{"compound": "Ir3RhO8", "space_group": "Cmmm", "system": "(001)-plane biaxial strain: +1%", "method": "LDA", "volume [Å³ per atom]": 10.5}
{"compound": "Pt", "method": "PBEsol", "elastic constant C44 [GPa]": 80.51, "experimental value": "C44 = 76.5 GPa (fcc)"}
{"compound": "alpha-SrSi2", "system": "(111)-plane biaxial strain: -3%", "method": "PET-OMat-S (machine-learned potential)", "lowest optical phonon at the zone centre (negative if imaginary) [cm⁻¹]": 81.85}
{"compound": "HgCu2SiTe4", "space_group": "Aem2", "method": "PET-OMat-S+D3(BJ) (machine-learned potential)", "shear modulus (Hill average) [GPa]": 18.93, "Young's modulus (Hill average) [GPa]": 50.87, "highest zone-centre vibration of the computed cell [cm⁻¹]": 332.8, "energy relative to the I-42m order [meV/atom]": 23.18, "Poisson's ratio (Hill average)": 0.344, "longitudinal speed of sound in a polycrystal [km/s]": 3.485}